CN/Mo(321) was studied in RPBE//rev-vdW-DF2 (remark: the same calculation in rev-vdW-DF2 missed its lab check), where its E_f [CH4(g)/NH3(g)/H2(g) reference] equals 1.09 eV. the gas-phase dissociative electron attachment e⁻ + BCl2(OEt) → BCl(OEt) + Cl⁻ was studied in CCSD(T)//ωB97X-D3(BJ) (remark: not checked against measurements), where its thermodynamic threshold energy at 0 K equals 1.60 eV. Within ωB97M-V//ωB97X-D3(BJ), the gas-phase dissociation V(vinyl)Cl3⁺ (rearranged) → V(vinyl)Cl2⁺ + Cl (remark: not checked against measurements; unsure, as CCSD(T) disagrees; a ground state's spin is unsure) is found to have a ΔE_diss(0 K) of 3.12 eV. a free-standing (111) film of 2 cation layers cut from polar orthorhombic (Pca21) Hf0.5Zr0.5O2 (polar axis c, Hf and Zr in alternate planes, with 4 H2O taken up on each face and 1 × (H⁺ taken off on the positive face and H⁺ added on the negative face) per 45 Å² cell) was studied in HSE06 on r2SCAN+rVV10 geometries (remark: this method missed its lab check; some molecules are loosely bound and turn easily; sensitive to the arrangement of H; the k-mesh can miss a band edge), where its ionization energy from the bulk VBM at the positive polar surface equals 6.92 eV and its bulk-referenced IP on the negative side of the polarization equals 5.86 eV. Within PBEsol (partly with r2SCAN force constants) + T-matrix and Boltzmann transport, the point defect Cu_Mg in Mg1 O1 (charge -1, no free-carrier scattering, 1e20 defects/cm³) (remark: the same calculation in r2SCAN missed its lab check on dopants that give free carriers; the defect's scattering is probably a little low) is found to have a lattice thermal conductivity at 300 K with defect scattering from force-constant changes only of 44.7 W m-1 K-1. Within scalar-relativistic r2SCAN, an isolated neutral Sr–Te atom pair (lowest electronic state found, spin-unrestricted) is found to have a S² expectation value at an internuclear distance of 1.3 Å of 2.00, a S² expectation value at an internuclear distance of 1.4 Å of 2.00, a S² expectation value at an internuclear distance of 1.5 Å of 0.00, a S² expectation value at an internuclear distance of 1.6 Å of 0.06, a S² expectation value at an internuclear distance of 1.8 Å of 0.13 and a S² expectation value at an internuclear distance of 2 Å of 0.00. The In-Rh pair (In on Cu's site and Rh on Cu's site) in Cu [Fm-3m] (108-site supercell, 2.63 Å apart, on lattice sites 2.53 Å apart, sharing 4 host neighbours) was studied in PBEsol on rescaled r2SCAN geometries (remark: the same calculation in r2SCAN missed its lab check on indium's pairs in Cu and Ag), where its binding energy (positive for attraction) equals 0.128 eV. An O atom (neighbours Ga at 1.93 Å (which has 5 O), In at 2.18 Å (6 O), In at 2.19 Å (7 O), In at 2.36 Å (6 O); 2.48 Å from the defect) at interstitial H (charge -1; as H on metal; nearest metals Ga at 1.7 Å, In at 2.0 Å, Ga at 2.7 Å, In at 3.3 Å and In at 3.3 Å) in non-crystalline In-Ga oxide of metal composition In:Ga = 1:1 was studied in LAK on r2SCAN geometries (remark: such values missed their lab check; a learned potential made the glass; usually not the lowest form at this charge; the sign means little, as η is near 1), where its ¹⁷O QCC (C_Q) equals 1.56 MHz and its electric field gradient asymmetry parameter equals 0.94. the aqueous cleavage of the Si-H bond of Si-H on the dimer of a nine-atom cage cut from Si(100) and capped with H (a cluster model of silicon) by OH⁻ (3 further explicit waters, etchant at 1 mol/L, associative path) was studied in ωB97M-V/SMD//B3LYP-D4 (remark: this method missed its lab check; the change with temperature is unreliable), where its effective activation Gibbs energy at 80 °C (maximum rise above the lowest preceding minimum, reactants included) equals 82.9 kJ mol⁻¹ and its log10 of the per-bond transition state theory rate in s⁻¹ at 80 °C in 1 M etchant equals 0.6. The reaction SiMe3(NMe2) → SiMe3* + NMe2* (SiMe3(NMe2) = (dimethylamino)trimethylsilane) on bare Pt(111) (1.07 nm² cell) was studied in r2SCAN+rVV10 (remark: not checked against measurements; its electronic state is in doubt), where its reaction energy before product desorption, relative to the separated reactants, with the surface annealed equals -1.86 eV. a Si dangling-bond centre with three Si neighbours near the interface of SiO2 and Si0.75Ge0.25(001) strained to Si (0.8 Å into the Si0.75Ge0.25 from interface 2, total charge 0, reaction: Si• + H2 → Si-H + H) was studied in RPBE (remark: one path at one site in one model; the released atom ends up bonded, not free; an end point may not be fully relaxed; the same calculation in HSE06 missed its lab check), where its ETS − EIS equals 1.06 eV. Within r2SCAN meta-GGA, the point defect Pd_Ga in Ga1 N1 (net spin 2 μB at charge -1 and 1 μB at charge -2) (remark: one charge would lose its carrier to a band) is found to have a configuration-coordinate difference ΔQ between the q = -1 and q = -2 equilibrium geometries of 4.46 amu^½ Å and a maximum displacement of any atom between the q = -1 and q = -2 geometries of 0.39 Å. Within CCSD(T)//ωB97X-D3(BJ), e + FeBr(CO) → CO + FeBr+ + 2e (dissociative ionization, gas phase) (remark: not checked against measurements) is found to have a thermodynamic threshold energy at 0 K of 9.51 eV. Within r2SCAN+rVV10, trichloro(cyclopentadienyl)hafnium adsorbed on a full inhibitor layer of acetylacetone (enol) (bound by Hacac → C5H7O2* + ½ H2; 2.7 per nm²), less one molecule per cell, on bare W(110) (1.48 nm² cell) is found to have a closest approach of the molecule's Cl to any surface W atom of 2.50 Å, a closest approach of the molecule's Hf to any surface W atom of 2.90 Å, an elevation of the precursor's Hf above the highest non-hydrogen atom of the undisturbed layer of -0.9 Å and a Q_Bader(adsorbate) of -0.71 e. Within HSE06 hybrid DFT, the point defect Cr_B in c-BN (in its lowest form at each charge) (remark: not checked against measurements) is found to have a triply degenerate eigenvalue of the elastic dipole tensor (q = +1, EF = Ev, > 0 for dilatation of the crystal) of 23.4 eV. Within HSE06 ΔSCF on r2SCAN geometries, a metal with a share of the trapped electrons at interstitial H (charge -1; with two electrons trapped on metals) in a-In–Ga–Zn–O with cation ratio In:Ga:Zn = 1:2:1 (remark: not checked against measurements; a learned potential made the glass; some sites may ionize in a larger cell; some sites include a lasting rearrangement of the glass; most sites are probably less stable than at charge +1) is found to have a 1σ of the Zn 2p CLS (N = 4 sites with Zn as that atom) of 0.34 eV.